DFT results

| Compound | System | Functional | Remark | Result |
|---|---|---|---|---|
| monoclinic Ga2O3 | substitutional calcium impurity at the gallium site (Ca_Ga), charge 0, spin 1/2, on the Ga site with 6 O at a mean 2.00 Å, about C1 symmetry, nucleus: Ga with 6 O at 1.94 to 2.08 Å, 4.41 Å from the atom with the most spin | HSE06 | - | quadrupole coupling eQVzz/h of ⁶⁹Ga 11.9 MHz; field-gradient asymmetry η 0.30; net spin on the atom (in its Voronoi cell) 0.000 electrons; net d spin on the atom (in its PAW sphere) 0.001 electrons |
| GaN | boron–iron defect pair (B_Ga–Fe_Ga), charge +1, spin 3, about C1 symmetry, nucleus: Ga with 4 N at 1.94 to 1.96 Å, 3.18 Å from the atom with the most spin | r²SCAN on HSE06 geometries | a state with opposed spins is lower; not HSE06's ground state | quadrupole coupling eQVzz/h of ⁶⁹Ga 5.77 MHz; net spin on the atom (in its Voronoi cell) 0.011 electrons |